Calculated properties

| compound | symmetry | system | theory | remark | result |
|---|---|---|---|---|---|
| Rh2In3 | - | (0001)-oriented film, with a thickness of about 11 Å | PBEsol+DMFT | - | long-time d-shell moment in the paramagnet (maximum over sites) 0.076 μ_B; highest instantaneous on-site magnetic moment of the d electrons 1.135 μ_B; effective mass enhancement 1.074 |
| CsIn5S8 | C2/m | neutral S vacancy (site 2 of 4), 28-atom cell, from the pure elements | DFT-LDA | doubtful: it includes the strain energy of another functional's geometry | E_f 2.27 eV |
| trigonal Ti3Ta4NbC4 | P3m1, #156 | Zr_Nb defect, substituted fraction x = 1/4 | r²SCAN+SOC | - | near-Fermi-level density of states (DOS, window half-width ≈ 0.4 eV) 0.621 states/eV per atom |
| rhombohedral Al4Nb3C6 | R-3m, #166 | Mn_Nb defect (site 2 of 2), substituted fraction x = 1/12 | r²SCAN | doubtful | substitution energy E_sub 2.12 eV |
| Hf3In4 | P4/mbm | (100) surface, 15.2 Å film | r²SCAN+SOC | doubtful: it includes the strain energy of another functional's geometry | γ_surf 1.45 J/m2 |
| D019 MoCo3 | - | Au_Mo defect, substituted fraction x = 1/6 | vdW-DF-C09 | - | near-Fermi-level density of states (DOS, window half-width ≈ 0.4 eV) 1.152 states/eV per atom; DOS spin polarization near EF -15.14 %; net spin magnetisation per cell 10.17 μ_B; maximum local spin moment 0.866 μ_B |
| rhombohedral Sr4HgPb2 | R-3m, #166 | (11-20)-oriented surface, 8.5 Å thin film | PET-MAD-S 1.6 (machine-learned potential) | - | γ_surf 0.60 J/m2 |
| orthorhombic Hf3Ga3AlTl5 | F222, #22 | - | r²SCAN | - | V/N 20.7 Å³ per atom |